DFT results

r²SCAN predicts that a neutral P vacancy defect (site 1 of 3) in Y₆P₅As [C2/m] (simulation box of 36 atoms) has a density of states within about 0.4 eV of the Fermi level of 0.179 states/eV per atom.
HSEsol gives an Y atom occupying a Ta lattice site in B1 tantalum(IV) carbide (substituted fraction x = 1/16) a density of states within about 0.4 eV of the Fermi level of 0.271 states/eV per atom.